Simulation summary

cubic TiMnIrSn (space group #216), neutral Sn on the Mn site (SnMn), 32-atom cell, from the pure elements / DFT-PBEsol (remark: doubtful) / formation energy E_f 3.5 eV
monoclinic CaRhZn (space group #12), neutral Ca vacancy (VCa), 36-atom cell / DFT-r2SCAN / mean outward displacement of first-shell atoms from the defect site -0.058 angstrom / maximum change in position of a host atom 0.818 angstrom
SnPt3S4Se4 (space group P-3m1), Cl substituting for S (site 1 of 2), 1 in 16 / rVV10 / substitution energy E_sub 0.5 eV
ZrTi2V3C6 (space group C2/m), Mn substituting for Ti, 1 in 4 / DFT-HSE06 / mean density of states in a window of roughly ±0.4 eV centred on EF 0.260 states/eV per atom / spin polarisation of the electronic states near the Fermi level 27.10 % / total spin moment ms of the cell 5.975 Bohr magnetons / maximum spin magnetic moment on a single atom 3.186 Bohr magnetons
hexagonal Ti5Sn3 (space group #193), La incorporated on the Ti sublattice (LaTi) (15-fold site), 1 in 20 / DFT-r2SCAN / mean density of states in a window of roughly ±0.4 eV centred on EF 0.844 states/eV per atom
CsFeI4 (space group P21/c) / N12 (remark: not the ground state) / maximum spin magnetic moment on a single atom 3.399 Bohr magnetons
rhombohedral BaB2GeO6 (space group #148) / HSE12 / C13 85.94 GPa / C33 124.7 GPa / C44 35.74 GPa / ν_VRH 0.309
rhombohedral Pt3Zn2 (space group #166), (10-11) surface plane, 9.7 Å film / DFT-HSE06 / work function Φ 4.8 eV
monoclinic NaAgZnCdIn2S6 (space group #6) / DFT-PBEsol / volume 24 Å³ per atom
Sr2CaAg6 (space group P6/mmm), (10-10) surface, 14.1 Å film / DFT-PBEsol / surface energy γ 0.8 J m⁻²
hexagonal V3C2Si (space group #194), As incorporated on the Si sublattice (As_Si), 1 in 8 / mBEEF / mean density of states in a window of roughly ±0.4 eV centred on EF 0.678 states/eV per atom
Li2TeI6, isolated sheet / mBEEF / electron affinity χ 4.4 eV